Q: What does GGA-PBEsol give for Mn2S3O in Pmn21, no. 31 (remark: not the ground state; doubtful: the cell and its end members may not have kept one structure)?
A: The energy of mixing from MnO2 and MnS2 in the Pnma structure is 89.73 meV/atom.